[r2SCAN+SOC] Nb2Ti3C4 (space group C2/m), (001) facet, film thickness 6.5 Å: work function φ = 3.44 eV
[DFT-PBEsol] SnAuCu (space group I4/mmm), (100) facet, film thickness 8.2 Å (remark: doubtful: the k-mesh, or the interpolation on it, may be too coarse): work function φ = 4.48 eV
[DFT-HSE06] SnPdRhHf (space group F-43m), (110) facet, film thickness 6.9 Å: work function φ = 4.12 eV
[DFT (LDA)] InAuZr, (10-10)-cut slab, thickness ≈ 12 Å, indices referred to the ordered cell: work function φ = 4.25 eV
[DFT-HSE06] Cu4Ti (space group I4/m), (100) facet, film thickness 5.8 Å: work function φ = 4.41 eV
[DFT-PBEsol] InZrSc2 (space group I4/mmm), (100) facet, film thickness 13.1 Å: work function φ = 3.53 eV
[GAM] Al3AgNi2 (space group P3m1), (11-20) facet, film thickness 8.3 Å: work function φ = 4.13 eV
[DFT-r2SCAN] RhRu5 (space group C2/m), (100) facet, film thickness 14.1 Å: work function φ = 4.60 eV